Formula & Space group & Method & Result \\
\hline
tetragonal La$_{2}$Pd$_{4}$InAs$_{3}$ & No. 115 & r2SCAN meta-GGA & colour parameter L* 74; color coordinate a* -1; CIELAB yellow-blue coordinate b* 5; C* 5 \\
monoclinic Sr$_{2}$Pd$_{2}$Al & No. 15 & r2SCAN meta-GGA & density of electronic states at ε$_{F}$ 0.24 per eV per atom \\
orthorhombic LaCu$_{2}$SnN & No. 63 & r2SCAN meta-GGA & average volume per atom 17.6 A^3/atom \\
orthorhombic C$_{6}$H$_{4}$Cl$_{2}$CoN$_{2}$ & No. 62 & r2SCAN+rVV10 & electron density-of-states effective mass 11 m0; conduction band effective density of states N$_{c}$ at room temperature 9.5e+20 cm^-3; separation between the lowest conduction band and the next one of the same spin 0.00 eV; energy of the opposite-spin conduction band minimum above the CBM 0.53 eV; hole mass 14 m0; valence-band density-of-states effective mass 10 m0 \\